Simulation summary

r2SCAN run on YAl2Si2 [P-3m1] (remark: doubtful) finished: electronic mean free path at T = 300 K = 11.86 nm
PBEsol run on NbMo [Pm-3m], 1/1 SL finished: electronic mean free path at T = 300 K = 15.95 nm
PBEsol run on fluorite-type AuGa2 finished: electronic mean free path at T = 300 K = 11.42 nm
PBEsol run on hexagonal close-packed Zr, +1.2% axial strain in the [11-20] direction finished: electronic mean free path at T = 300 K = 2.981 nm
r2SCAN run on ZrAl3 [Pm-3m], using the ZrIr3 cell parameters finished: electronic mean free path at T = 300 K = 14.39 nm
PBEsol run on ordered Hf0.5Ti0.5N [P4/mmm], 1/1 SL finished: electronic mean free path at T = 300 K = 3.557 nm
PBEsol run on hexagonal MgB2 finished: electronic mean free path at T = 300 K = 19.53 nm
PBEsol run on Zr3Al [Pm-3m], at 8 GPa finished: electronic mean free path at T = 300 K = 5.238 nm